Simulation summary

- RbPt2S3 (R-3m), on the lattice of KPt2S3: r²SCAN calculated smallest valence-to-conduction band gap at the same k-point 1.352 eV
- cubic aluminum antimonide, (001) biaxial strain, ε = -1.5%: GGA-PBE calculated smallest valence-to-conduction band gap at the same k-point 1.395 eV [lab value: unstrained AlSb (F-43m): smallest direct gap 2.2 eV]
- LaBiAl2O6 (No. 121): PBE0@PBE calculated smallest valence-to-conduction band gap at the same k-point 4.737 eV
- SnAl2HfO6 (No. 123): GGA-PBE calculated smallest valence-to-conduction band gap at the same k-point 2.273 eV